Simulation summary

r²SCAN predicts that the (001) facet of In1 N1 Sc2 (Cmcm, orthorhombic) (film thickness 11.2 Å) has a work function φ of 3.33 eV.
SOGGA predicts that the Mn_W defect (next to 8 W) in Mo2 Nb1 W3 (P4/mmm, tetragonal) (site fraction 1/12) has a DOS within ~0.4 eV of EF of 0.567 states/eV per atom, a spin polarization around the Fermi energy of 11.14 %, a net spin magnetisation per cell of 1.184 μ_B and a maximum site-projected spin moment of 1.527 μ_B.
GGA-PBEsol gives Ti4AlC2S (P-6m2) a computed band gap of 0.00 eV.
SOGGA gives a neutral In vacancy (site 4 of 5) in In5GaP3As3 (Pm) (24-atom cell, from the pure elements) (remark: doubtful) a ΔEf of 3.66 eV.